Compound, Symmetry, Theory, Average nearest-neighbor distance around Re (CN = 8) [Å]
Ta4Re2MoIr, Pmmm, r2SCAN, 2.766